ZnO (P63mc) with Sc on 2.78% of the Zn sites (1.2×10²¹ cm⁻³), periodic array of neutral dopants, at the undoped r2SCAN lattice, no spin-orbit coupling | TASK on r2SCAN geometries (remark: not checked against measurements) | Fermi level referenced to the CBM in the charged, jellium-compensated undoped cell with as many conduction electrons 1.150 eV
a-InGaZnO$_{4}$ (cooling rate 3 K/ps), O atom (bonded to 1 In and 2 Ga; to 2 In and 1 Ga without the defect; 2.89 Å from the defect) at an O vacancy (charge 0; the missing O was bonded to 1 Ga and 2 Zn; nearest metals Ga at 1.4 Å, Zn at 1.8 Å, Zn at 1.9 Å, Ga at 2.9 Å and Ga at 3.0 Å) | DFT (r2SCAN) (remark: not checked against measurements; a learned potential made the glass; with the core hole its sign may differ) | initial-state ΔBE(O 1s) vs. the O mean in the defect-free film -0.31 eV | O 1s BE shift (initial state only, same atom, defective minus pristine) 0.18 eV
α-quartz SiO2(0001) with 9.7 geminal silanols per nm², 1.44 nm² cell | r2SCAN+rVV10 | HOMO level of the slab relative to vacuum -8.36 eV | LUMO energy of the slab with respect to the vacuum level -1.91 eV
In-Ga-Zn oxide (amorphous, 2:1:1 metal atomic ratio), Ga atom (bonded to 6 O at 1.87 to 2.13 Å), defect-free quenched configuration #4 | DFT (r2SCAN) (remark: such values missed their lab check; a learned potential made the glass) | ⁷¹Ga NMR quadrupolar coupling parameter C_Q -15.9 MHz | EFG asymmetry parameter η 0.70
aminated monoclinic HfO2(001), with 3.8 bridging NH2 and 3.8 bridging OH per nm², band of the scissor of NH2 bonded to two Hf (4 modes per cell), cell area 1.1 nm² | rev-vdW-DF2 (remark: not checked against measurements) | out-of-plane IR intensity per cell 84 km/mol
perovskite phase of SrHfO$_{3}$, (001)-oriented film under -2% biaxial strain, space group P21/m | DD-PBE0 on r2SCAN+rVV10 geometries (remark: not checked against measurements) | theoretical band gap 6.41 eV
Bi adatom on a free-standing InSe monolayer containing a single top-layer Se vacancy | r2SCAN+rVV10 (remark: not checked against measurements; the path crosses beside the opening; may not be converged; from below, a trap on the path costs more to leave) | penetration barrier from above, relative to the landing site 3.38 eV | energy barrier for penetration through the sheet from below, measured from the landing site 1.04 eV
molybdenum (Im$\bar{3}$m), sulfur diffusing interstitially | r2SCAN+rVV10 + harmonic transition-state theory on rescaled r2SCAN geometries and vibrations (remark: not checked against measurements; the barrier differs much at the rougher settings that chose the path; most of the impurity would be trapped at vacancies, so a measured diffusivity would be lower) | log10 of the diffusion coefficient in m²/s at 100 °C -10.9 | log10 of the diffusion coefficient in m²/s at 400 °C -9.4 | log10 of the diffusion coefficient in m²/s at 800 °C -8.6 | Arrhenius activation energy E$_{a}$ of diffusion at 400 °C 0.26 eV | log10 of the diffusion pre-exponential factor D$_{0}$ (m²/s) at 400 °C -7.4
bare Ru(0001) slab, tricarbonyl(trimethylenemethane)ruthenium adsorbed on a full inhibitor layer of trimethylamine (bound by NMe3 → C3H8N* + ½ H2; 3.2 per nm²), 1.57 nm² supercell | transition-state theory on optB88-vdW//r2SCAN+rVV10 (remark: not checked against measurements; it binds more strongly between the inhibitors; rates may be too high at low temperature; with estimated vibrations) | activation energy for molecular desorption from the Arrhenius equation at 250 °C 0.68 eV | log10 of the rate constant for non-dissociative desorption in s⁻¹ at 150 °C 9.4 | log10 of the rate constant for non-dissociative desorption in s⁻¹ at 250 °C 11.0 | log10 of the rate constant for non-dissociative desorption in s⁻¹ at 350 °C 12.0
In$_{2}$O$_{3}$ in the amorphous state, O atom (bonded to 4 In at 2.10 to 2.21 Å) (the higher in coupling of 2 such), defect-free quenched configuration #4 | LAK on r2SCAN geometries (remark: such values missed their lab check; a learned potential made the glass) | NQCC C_Q for ¹⁷O -1.05 MHz
Al(111)/w-Zn$_{0.67}$Mg$_{0.33}$O(0001)/Al(111) capacitor in short circuit, 8 cation planes thick, ordered alloy with zigzag chains of the rarer cation, fcc Al strained to fit the film, single domain | RPBE on r2SCAN+rVV10 geometries (remark: the same calculation in HSE06 missed its lab check; an electrode reconstructed; an interface reacted; carriers spilled into the film in r2SCAN+rVV10, so barriers and fields reflect a pinned band edge, not the interface) | electron injection barrier at the electrode from which the polarization points away -0.35 eV | n-type SBH (polarization into the interface) -0.39 eV | hole barrier height for polarization directed away from the interface 2.17 eV | p-type Schottky barrier with polarisation pointing towards the interface 2.22 eV
wolfram (Im$\bar{3}$m), freestanding [111]-oriented nanowire, 0.61 nm in diameter,, 5 atoms per unit cell, T = 300 K, transport along the wire axis | PBEsol + non-self-consistent spin-orbit coupling on rescaled r2SCAN geometries (remark: not checked against measurements) | ballistic Landauer conductance at μ − E$_{F}$ = -0.2 eV 4.67 G₀ | ballistic Landauer conductance at μ − E$_{F}$ = -0.1 eV 5.40 G₀ | ballistic Landauer conductance at μ − E$_{F}$ = +0.1 eV 6.00 G₀ | ballistic Landauer conductance at μ − E$_{F}$ = +0.2 eV 5.83 G₀